Calculated properties

We ran vdW-DF on Al_Cd (site 2 of 6) in cadmium(II) oxide in P3m1, trigonal (1 in 24) (remark: doubtful: it includes the strain energy of another functional's geometry) and found that its substitution energy is -4.20 eV.
When Au2 Ca1 Ga2 La1 in C2/m, monoclinic is calculated with r2SCAN, the density of states within about 0.4 eV of the Fermi level is 0.640 states/eV per atom.
We ran r2SCAN on CaFeTeO6 in P312 and found that its computed widest gap near the Fermi level is 1.114 eV and its computed gap between filled and empty levels is 0.000 eV.
We ran PBEsol on Ir_La^× in Al4 Au3 Ir1 La2 in P-4m2, tetragonal (30-atom cell) and found that its density of states within about 0.4 eV of the Fermi level is 0.550 states/eV per atom.